formula  system  functional  remark  solution energy (taking up rock-salt CaO and giving off rutile TiO2) [eV per Ca]  ΔE_vac(doped) − ΔE_vac(undoped) with ΔE_vac taken as dopant-side face minus far face [eV]
a free-standing (110) film of 6 cation layers cut from rutile (P42/mnm) TiO2  2×1 cell, bare, doped with 1 Ca for Ti and 1 O vacancy per 38 Å² cell, dopants in the second cation layer  r2SCAN on r2SCAN+rVV10 geometries  not checked against measurements; includes a move of the O vacancy to the surface  1.519  -0.30